compound & space group & system & theory & theoretical VBM–CBM gap [eV] \\
\hline
CuGa2Y4Zn & R-3m, no. 166 & lattice fixed to that of Sc4CuZnGa2 & PBEsol & 0.00 \\